Calculated properties

## monoclinic TaW (space group Cm)
r2SCAN results
Re(ε) at 633 nm: 0.40

## hexagonal Sc6MnSb2 (space group P-62m)
r²SCAN+SOC results
MAE per unit volume: 0.0009 MJ/m³
magnetocrystalline anisotropy (MCA): 0.0012 meV per magnetic atom

## TiC(100) contact to 1L Bi2Se3
r²SCAN+rVV10 with HSE06 band edges results
remark: this method failed a lab check: a barrier's change between two contacts, against spectra
Φ_Bn: -0.819 eV

## tetragonal LaZr2Zn (space group P4mm)
r2SCAN results
number of interstitial electrons per formula unit: 0.18

## tetragonal CoPt5Bi (space group P4/mmm)
r²SCAN+SOC results
MAE per unit volume: -1.13 MJ/m³
magnetocrystalline anisotropy (MCA): -0.85 meV per magnetic atom

## orthorhombic Co4Ir5 (space group Immm)
r²SCAN+SOC results
MAE per unit volume: 1.14 MJ/m³
magnetocrystalline anisotropy (MCA): 0.21 meV per magnetic atom

## RbNaPdAs (space group P21/m)
r²SCAN+rVV10 results
hull distance: 71 meV/atom
cohesive energy of the solid: 2.80 eV per atom
D(E_F): 0.44 per eV per atom
bare electronic specific heat coefficient γ: 4.16 mJ/(mol K²)
calculated density: 4.62 g/cm3

## Sn0.125Si0.875–Ge0.4375Si0.5625 heterointerface, strained to Ge (001)
HSE06+SOC results
remark: the electron barrier from the first layer into the second missed its lab check
ΔE_c (Ge0.4375Si0.5625 relative to Sn0.125Si0.875): 0.073 eV
ΔE_v (Sn0.125Si0.875 relative to Ge0.4375Si0.5625): -0.157 eV
calculated band gap of Sn0.125Si0.875: 0.733 eV

## LuCo3 (space group R-3m)
r2SCAN results
bulk resistivity times mean free path along the axis where the product is largest: 17.6 ×10⁻¹⁶ Ω m²
transport spin polarization P_t: 54 %

## orthorhombic Na4CoAuO5 (space group Cmcm), 197Au Mössbauer spectrum
r2SCAN results
Au quadrupole splitting: 2.28 mm/s
principal component of the electric field gradient at the gold site: 20.6 ×10²¹ V/m²
η of the EFG at Au: 0.52

## Ir2MoGa (space group P4/mmm)
r2SCAN results
principal component of the electric field gradient at the iridium site: 12.7 ×10²¹ V/m²
η of the EFG at Ir: 0.00
absolute value of the nuclear quadrupole coupling constant of iridium: 251 MHz
highest ν_NQR(Ir): 126 MHz

## tetragonal Ni2IrPd (space group P4/mmm)
r2SCAN results
principal component of the electric field gradient at the iridium site: 7.12 ×10²¹ V/m²
η of the EFG at Ir: 0.00

## tetragonal Ru3AlGe2 (space group P4/mmm)
r2SCAN results
minimum unscreened plasma energy over polarizations: 5.64 eV
lowest plasmon energy: 22.84 eV
spectral width of the hyperbolic regime: 0.00 eV

## I-42d MgSiAs2(001) on F-43m GaAs(100), fit 2
r²SCAN+rVV10 with HSE06 band edges results
remark: not checked against measurements
ΔE_c (MgSiAs2 relative to GaAs): 0.08 eV

## Ba3Sb2O (space group Pbam), C on O's site, in the growth that favours it most
r²SCAN+rVV10 with HSE06 band edges results
remark: further charges may be stable
charge-state 0 formation energy (E_F at the VB maximum): 4.21 eV

## tetragonal MgGa2SnAs4 (space group I-42m), tin vacancy (V_Sn)
HSE06 results
transition level ε(0/-1) measured from the VBM: 1.04 eV
transition level ε(0/-1) measured down from the CBM: 0.13 eV